First-principles data

orthorhombic Ra2U2O7 in Cmcm, #63 / Boltzmann equation in r2SCAN+U (remark: without scattering by spins) / ratio of κph along the most conductive direction to that along the least conductive (600 K, Boltzmann equation, r²SCAN+U): 1.97 / lattice thermal conductivity along the least conductive direction at 600 K (BTE, r2SCAN+U): 1.22 W/m·K / κl,avg at T = 600 K from r²SCAN+U: 1.77 W/m·K